amorphous InGaZnO4 of low density (4.75 g/cm³), In atom (bonded to 6 O; 3.80 Å from the defect) at an O vacancy holding one H (charge -1; as H on metal; the missing O was bonded to 2 Ga and 1 Zn; nearest metals Zn at 1.7 Å, Ga at 1.7 Å, Ga at 2.9 Å, Ga at 3.5 Å and In at 3.8 Å) by DFT (r2SCAN) (remark: not checked against measurements; a learned potential made the glass; metals trap two of the electrons, and in HSE06 such forms are almost never as stable as charge +1; without the cell's charged background, about 0.2 eV higher per unit of positive charge; with the core hole its sign may differ) → initial-state contribution to the In 1s binding energy shift from the average over In atoms in the defect-free film -0.15 eV, initial-state In 1s core-level binding energy shift relative to the same atom in the defect-free structure -0.02 eV